Simulation summary

the tetragonal (P42/nmc) phase of ZrO2 doped with Mg on 3.12% of cation sites, with 1.56% of the O sites vacant for charge compensation (clamped to the polar phase's (111) plane at +3% biaxial strain, in its own lowest orientation, one quasi-random Zr31MgO63 cell) was studied in DFT (PBEsol) (remark: not checked against measurements; the tetragonal cell is distorted, and is tetragonal only on average), where its mean electronic dielectric constant equals 5.39.
Within r2SCAN meta-GGA, a free-standing 3.02 nm thick (111) film of W (Im-3m) (33 atomic layers, 300 K, current along [1-21]) (remark: not checked against measurements) is found to have a width-normalised Sharvin conductance GSh/W of 16.0 G₀/nm, an area-specific ballistic conductance G_bal/A of 0.409 ×10¹⁵ S/m², a specific ballistic conductance (G/A) divided by its bulk value of 0.495 and a ratio of electrical conductivity to that of the bulk for a common constant relaxation time of 0.273.